Computed values

bare W(110), surface W atom (bonded to 10 W, and to O of the adsorbate; 0.1 Å above the adsorbate-free surface's top heavy atom; one of 2 alike) beside intact adsorbed CoCp(CO)2, coverage 0.88 per nm² by PBEsol ΔSCF on r2SCAN+rVV10 geometries (remark: its lab check passed, but had no case like this; at best metastable, as a reacted form is lower) => binding energy of the W 4f7/2 photoemission line (zero at the Fermi level, calibrated using one measured line) 31.39 eV, W 4f7/2 core-level shift with respect to the substrate line 0.00 eV